Simulation summary

Crystal & Space group & Theory & Result \\
\hline
Sc₂InCl₄F₃ & P2/m, no. 10 & r²SCAN+rVV10 & density 2.91 g/cc; energy above the convex hull of competing phases 20 meV/atom; E_coh 4.80 eV/atom \\
LiTaN₂ & Pnma, no. 62 & DFT (r2SCAN) & density 8.91 g/cc; energy above the convex hull of competing phases -92 meV/atom; E_coh 6.05 eV/atom \\
PtIr₃S₆ & Pc, no. 7 & DFT (r2SCAN) & density 9.92 g/cc; energy above the convex hull of competing phases 97 meV/atom; E_coh 4.90 eV/atom; total DOS at the Fermi energy 0.20 per eV per atom \\
BaMgNH & P4/nmm, no. 129 & DFT (r2SCAN) & density 4.43 g/cc; energy above the convex hull of competing phases 94 meV/atom; E_coh 3.39 eV/atom \\